ωB97M-V//ωB97X-D3(BJ) run on the gas-phase dissociation AgCl(N2)⁺ → AgCl + N2⁺ (remark: not checked against measurements) finished: 0 K dissociation energy = 6.71 eV
rev-vdW-DF2 run on bond scission of adsorbed (CH₃)₃CNH₂ that gives CH₃C(CH₂)(CH₃)NH₂* and H* on ruthenium (0001) (remark: this method missed its lab check) finished: activation energy (Ea) relative to the adsorbed reactant state = 0.57 eV, apparent activation energy relative to the gas-phase reactant = -0.86 eV
r2SCAN + transition-state theory with r2SCAN vibrations run on Al₃Ni₅ (Cmmm, #65), Ni-rich by 0.2 at.%, lattice parameter a smaller than b (remark: this method missed its lab check on diffusion in compounds; a lower path may exist) finished: activation energy for net-transport (non-tracer) diffusion of whole formula units along the c axis at 300 °C = 3.15 eV, log10 of the mass-transport (not tracer) diffusion coefficient of whole formula units in cm²/s at 100 °C along the c axis = -42.7, log10 of the mass-transport (not tracer) diffusion coefficient of whole formula units in cm²/s at 300 °C along the c axis = -28.3, log10 of the mass-transport (not tracer) diffusion coefficient of whole formula units in cm²/s at 400 °C along the c axis = -24.1, c-axis Arrhenius prefactor of the net-transport diffusivity of formula units, non-tracer = 0.3 cm²/s, activation volume of the effective mass-transport diffusion coefficient of complete formula units, non-tracer, ∥ c = 0.86 atomic volumes
rev-vdW-DF2 run on bond scission of adsorbed CH₃CC that gives CH₂CC* and H* on molybdenum (110) (remark: not checked against measurements) finished: ΔE of reaction with adsorbates at infinite separation = 0.16 eV
ωB97M-V/SMD//B3LYP-D4 run on Si–Cl bond cleavage in SiH₃-Cl via acid hydrolysis with H₃O⁺ in water, 3 added explicit waters, c(etchant) = 1 mol/L, along the associative path (remark: this method missed its lab check; probably too high, as the hydronium must stay beside the bond) finished: ΔG(separated reactants → reactant complex) at 25 °C = 33.0 kJ mol⁻¹, G_rel of the intermediate (adduct, 25 °C, separated reactants as reference) = 50.1 kJ mol⁻¹, Gibbs energy of the Si–Cl cleavage/H-transfer transition state TS2 at 25 °C relative to the reactants at infinite separation = 63.9 kJ mol⁻¹, product-complex free energy at 25 °C, referenced to the free reactants = 48.4 kJ mol⁻¹
transition-state theory with Eckart tunneling on r2SCAN-D4//ωB97X-D3(BJ) run on gas-phase ligand-exchange reaction SnCl₄ + SiH₂I₂ → SnCl₃I + SiH₂ClI (remark: not checked against measurements) finished: log10 of the bimolecular rate constant in cm³/(molecule·s) at 100 °C (high-pressure limit) = -27.8, log10 of the bimolecular rate constant in cm³/(molecule·s) at 200 °C (high-pressure limit) = -25.0, log10 of the bimolecular rate constant in cm³/(molecule·s) at 300 °C (high-pressure limit) = -23.2, log10 of the bimolecular rate constant in cm³/(molecule·s) at 400 °C (high-pressure limit) = -21.9
transition-state theory on HSE06-D3(BJ)//r2SCAN+rVV10 with a CCSD(T) cluster correction run on otherwise H-covered 4H-SiC(000-1) with bilayer steps, reaction NH2* → NH* + H* (decomposition of an adsorbed fragment; the group's H moves to a surface Si atom that is two bonds from its site) at two neighbouring atoms of a step's edge (Si-NH2 and bare Si), 2.62 nm² cell (remark: r2SCAN+rVV10 missed its lab check on barriers) finished: log10 of the rate coefficient for crossing the barrier, in s⁻¹, at 1100 °C = 6.3, log10 of the rate coefficient for crossing the barrier, in s⁻¹, at 1350 °C = 7.3, log10 of the rate coefficient for crossing the barrier, in s⁻¹, at 1600 °C = 8.0
LC-ωPBE-D3(BJ)/SMD//B3LYP-D4 run on combined attack of HF and H₃O⁺ on a Si(OSiH₃)₂Cl-OSiH₃ cluster representing SiO₂ with Si–O bond rupture in aqueous medium, 3 more waters included explicitly, 1 mol dm⁻³ etchant with its components already associated, proceeds associatively (remark: this method missed its lab check; in ωB97M-V/SMD it lies below a neighboring minimum, so is no barrier from that side) finished: ΔG‡(TS2, H transfer) measured from the separated reactants at 25 °C = 54.4 kJ mol⁻¹, G_rel of the 3rd TS (Si-O bond-breaking step, T = 25 °C, zero at isolated reactants) = 55.8 kJ mol⁻¹
scalar-relativistic r2SCAN run on an isolated pair of neutral Rb and Cs atoms, lowest electronic state found finished: E_HOMO at R = 3.75 Å = -2.47 eV
harmonic transition-state theory on rev-vdW-DF2 run on the reaction SiCl3CH2CHCH2* → CH2CHCH2* + SiCl3* on Ni/Si-terminated NiSi(111) (remark: this method missed its lab check on barriers; only an estimate, as no saddle converged) finished: base-10 logarithm of the forward reaction rate constant in s⁻¹ at 200 °C = -7.8, base-10 logarithm of the forward reaction rate constant in s⁻¹ at 300 °C = -4.0, base-10 logarithm of the forward reaction rate constant in s⁻¹ at 400 °C = -1.3, log10 kb (s⁻¹ per site, unit coverages) at 300 °C = -12.7, base-10 logarithm of the reactive sticking coefficient at 300 °C = -8.0
r2SCAN+rVV10 on rescaled rev-vdW-DF2 geometries run on In substituting for one Al atom in the first atomic layer of Al-terminated γ-TiAl(110), indices in the basis of the four-atom cell's lattice vectors (remark: the same calculation in rev-vdW-DF2 missed its lab check on pure metals; the slab may have a lower magnetic state) finished: ΔE for host + InH₃(g) → host with In in place of one Al + 3/2 H₂(g) + Al(s) = -2.21 eV, energy of the impurity at this site relative to the same kind of site 5.5 Å deep (negative means more stable here) = -0.68 eV
DD-RSH-CAM run on h-BN (P63/mmc), Cr on B's site (remark: a charge may not be stable; this method missed its lab check) finished: lowest charge state that is stable = -2 e
r2SCAN+rVV10//rev-vdW-DF2 run on surface reaction SiH₂F₂* → SiHF₂* + H* on the Ni-terminated δ-Ni₂Si(100) surface (axes b < a < c) (remark: not checked against measurements) finished: ΔE of reaction with adsorbates at infinite separation = 0.10 eV
HSE06 on r2SCAN geometries run on amorphous Ga₂O₃, O atom (bonded to 3 Ga; 3.98 Å from the defect) at an O vacancy (charge +2; the missing O was bonded to 3 Ga; nearest metals Ga at 2.2 Å, Ga at 2.3 Å, Ga at 2.7 Å, Ga at 3.3 Å and Ga at 3.8 Å) (remark: such values missed their lab check; a learned potential made the glass) finished: ¹⁷O quadrupolar coupling constant C_Q = 4.29 MHz
DD-PBE0 run on interstitial O₂ molecule in amorphous In-Ga-Zn oxide (In:Ga:Zn = 2:1:2), located by a void, where at net charge 0 it sits as triplet molecular O₂, one end forming a 2.45 Å Zn–O bond and the other O free of metal bonds, electron chemical potential at the CBM, referred to gaseous O₂ (remark: a learned potential made the glass; not checked against measurements, and a related check on crystals missed; without dispersion; one site in one model) finished: defect formation energy, q = -1 = 0.54 eV, defect formation energy, q = -2 = -0.07 eV
harmonic transition-state theory on r2SCAN+rVV10//rev-vdW-DF2 run on reaction NbH2Cp2* → NbH2(Cp)* + (Cp)* on Si-terminated NbSi2(10-12) (remark: the same calculation in rev-vdW-DF2 missed its lab check on barriers; a much lower path may exist; the saddle is mainly another motion than the bond's breaking) finished: base-10 logarithm of the forward reaction rate constant in s⁻¹ at 200 °C = -6.4, base-10 logarithm of the forward reaction rate constant in s⁻¹ at 300 °C = -3.1, base-10 logarithm of the forward reaction rate constant in s⁻¹ at 400 °C = -0.7
harmonic transition-state theory on rev-vdW-DF2 run on the reaction SiH3CH3* → CH3* + SiH3* on Co/Si-terminated CoSi(100) (remark: this method missed its lab check on barriers; it probably has a faster way to split) finished: base-10 logarithm of the forward reaction rate constant in s⁻¹ at 200 °C = 3.6, base-10 logarithm of the forward reaction rate constant in s⁻¹ at 300 °C = 5.2, base-10 logarithm of the forward reaction rate constant in s⁻¹ at 400 °C = 6.3, log10 kb (s⁻¹ per site, unit coverages) at 300 °C = 5.0, base-10 logarithm of the reactive sticking coefficient at 300 °C = -0.9
binary-encounter-Bethe (BEB) theory on Hartree-Fock orbitals with an ωB97M-V threshold run on gaseous SiMe2(OiPr), name: isopropoxodimethylsilicon (remark: not checked against measurements) finished: electron-impact total ionization cross section (TICS) at 8 eV = 0.210 Å², electron-impact total ionization cross section (TICS) at 10 eV = 0.590 Å², electron-impact total ionization cross section (TICS) at 12 eV = 0.944 Å², electron-impact total ionization cross section (TICS) at 15 eV = 2.15 Å², electron-impact total ionization cross section (TICS) at 20 eV = 6.12 Å², electron-impact total ionization cross section (TICS) at 30 eV = 12.1 Å²
DD-PBE0 on r2SCAN+rVV10 geometries run on perovskite SrTiO3 with 1 La for Sr and 1 Sc for Ti in 8 formula units, one quasi-random cell, stress-free, space group R3 (remark: not checked against measurements) finished: calculated bandgap energy = 3.72 eV
rev-vdW-DF2//r2SCAN+rVV10 run on amorphous Al₂O₃ with 7.2 OH/nm², reaction O-H* + WCl5 → O-WCl4* + HCl at a full inhibitor layer of (dimethylamino)trimethylsilane (bound by SiMe3(NMe2) + H* → SiC3H9* + C2H7N; 2.7 per nm²), surface cell area 1.11 nm² (remark: not checked against measurements; one patch of a glass that a learned potential made; the slab has a lower form) finished: energy change of reaction from isolated reactants to adsorbed products = 0.25 eV, ΔE, separated reactants → separated products = -0.07 eV
a collision-limit estimate on CCSD(T)//PBE0-D3(BJ) run on the gas-phase reaction TiF4(OMe2) → TiF4 + Me2O (remark: not checked against measurements) finished: log10 of the upper limit to the high-pressure-limit rate constant (s⁻¹) at 200 °C = 9.6, log10 of the upper limit to the high-pressure-limit rate constant (s⁻¹) at 300 °C = 11.0, log10 of the upper limit to the high-pressure-limit rate constant (s⁻¹) at 400 °C = 11.9
DFT-HSE06 run on C_Si near the 4H-SiC(11̄00)/SiO₂ interface, 2.0 Å into the 4H-SiC from interface 1, at a site bonded to 4 C, Fermi level at the VBM of 4H-SiC, against graphite and Si (remark: one site in one model; not checked against measurements) finished: formation energy (q = +1) = 3.99 eV, formation energy (q = 0) = 4.44 eV, formation energy (q = -1) = 7.52 eV, formation energy (q = -2) = 11.03 eV
transition-state theory on optB88-vdW//r2SCAN+rVV10 (no better than guessing on published processes) run on bare NiSi(010), in the setting Pnma, whose b is the shortest axis versus amorphous SiO2 with 4.1 OH per nm², initial uptake of MoOCl4 with no inhibitor, precursor partial pressure 10 Pa (remark: r2SCAN+rVV10 missed its lab check on sticking probabilities; first steps on ideal surfaces, not a film's selectivity; one patch of a glass that a learned potential made; the slab has a lower form; this approach missed its lab check on selectivity; uptake on NiSi(010) may be too high) finished: log₁₀ of the uptake-rate ratio of NiSi(010) to SiO₂ at 250 °C = 1.1, log₁₀ of the uptake-rate ratio of NiSi(010) to SiO₂ at 400 °C = 1.9, log₁₀ of the uptake-rate ratio of NiSi(010) to SiO₂ at 550 °C = 2.4
PBE0-D3(BJ)//ωB97X-D3(BJ) run on gas-phase dissociative ionization e⁻ + Si(OtBu)2 → Si(OtBu)⁺ + OtBu + 2 e⁻ (remark: not checked against measurements) finished: thermochemical onset at 0 K = 10.55 eV
optB88-vdW//rev-vdW-DF2 run on reaction CH₃CHCH₂* → CH₃CHCH* + H* on Ru/Si-terminated CsCl-type RuSi(110) (remark: the same calculation in rev-vdW-DF2 missed its lab check) finished: activation energy (Ea) relative to the adsorbed reactant state = 0.92 eV, apparent activation energy relative to the gas-phase reactant = 0.03 eV
r2SCAN with half a core hole run on amorphous In-Ga-Zn oxide (In:Ga:Zn = 3:1:2), O atom (neighbours Zn at 2.07 Å (which has 4 O), In at 2.15 Å (5 O), In at 2.20 Å (5 O), In at 2.25 Å (5 O); 3.34 Å from the defect) at an O vacancy (charge +2; the missing O was bonded to 3 In and 1 Zn; nearest metals Zn at 1.9 Å, In at 1.9 Å, In at 2.6 Å, In at 2.9 Å and In at 3.0 Å), 1 eV broadening, energy scale calibrated to ZnO's measured peak (remark: not checked against measurements; a learned potential made the glass) finished: maximum cross-section σ_max of the 1st of 2 O K-edge absorption peaks = 1.57 Mb, σ_abs at O K-edge peak 2 of 2 = 0.97 Mb
PBEsol (partly with r2SCAN force constants) + T-matrix and Boltzmann transport run on wurtzite AlN, tantalum atom occupying an aluminum lattice site (Ta_Al), neutral charge state, spin moment 2 μB, defect density 1×10²⁰ cm⁻³, orientationally averaged (remark: the same calculation in r2SCAN missed its lab check; leaves out scattering by the defect's spin or reorientation) finished: lattice thermal conductivity (LTC) at T = 200 K = 117 W m-1 K-1, lattice thermal conductivity (LTC) at T = 400 K = 79.4 W m-1 K-1, lattice thermal conductivity (LTC) at T = 600 K = 60.0 W m-1 K-1
DFT-r2SCAN run on Ru2Al3 (I4/mmm), Ru-Al divacancy (remark: not checked against measurements; uses lower magnetic states in which it wasn't relaxed) finished: activation volume of migration in the basal plane = 1.1 Å³, Vineyard attempt frequency in the basal plane = 7.1 THz, modulus of the saddle-point imaginary phonon frequency for migration perpendicular to the c axis = 2.8 THz
HSE06 on r2SCAN geometries run on amorphous mixed oxide of indium, gallium and zinc in the atomic proportions 4:1:1, Ga atom (bonded to 4 O; 3.91 Å from the defect) at an O vacancy holding one H (charge -1; as H on metal; the missing O was bonded to 3 In and 1 Ga; nearest metals In at 1.6 Å, In at 1.7 Å, In at 2.5 Å, In at 3.3 Å and In at 3.4 Å) (remark: such values missed their lab check; a learned potential made the glass; it may ionize in a larger cell; metals trap two of the electrons, and in HSE06 such forms are almost never as stable as charge +1) finished: ⁷¹Ga quadrupolar coupling constant C_Q = -12.7 MHz
r2SCAN+rVV10 run on TiN(111) with θ(O) = 1 at the next N sites and θ(H) = 1/3 on top of the O, reaction O-H* + MoO2Br2 → O-MoO2Br* + HBr, surface cell area 0.93 nm² finished: dTS(H–Br) of the bond formed in the reaction = 1.52 Å, dTS(Mo–O) of the bond formed in the reaction = 1.94 Å, dTS(O–H) of the bond cleaved in the reaction = 1.49 Å, dTS(Mo–Br) of the bond cleaved in the reaction = 3.33 Å, lower bound on the imaginary frequency along the reaction coordinate at the transition state = 83 cm⁻¹, ΔE_ZPE of the transition state with respect to the isolated reactants = -0.13 eV
RPBE on r2SCAN geometries run on TiC (Fm3̄m, #225), tungsten diffusing by the vacancy mechanism, on the Ti sublattice, in a pair with one Ti vacancy (remark: not checked against measurements; a lower, disordered structure isn't counted; a lower path may be missing; activation energies built on it missed their lab check) finished: migration barrier in all three dimensions = 5.34 eV, highest transition-state energy among the impurity hops, referenced to the ground-state impurity–vacancy complex = 5.05 eV
DFT-r2SCAN run on amorphous mixed oxide of indium, gallium and zinc in the atomic proportions 5:1:3, In atom (bonded to 6 O; 3.83 Å from the defect) at an O vacancy (charge +2; the missing O was bonded to 3 In; nearest metals In at 2.1 Å, In at 2.4 Å, In at 2.5 Å, Ga at 3.1 Å and Zn at 3.5 Å) (remark: such values missed their lab check, which had only other elements; a learned potential made the glass) finished: ¹¹⁵In quadrupolar coupling constant C_Q = -270 MHz, quadrupolar asymmetry parameter ηQ = 0.68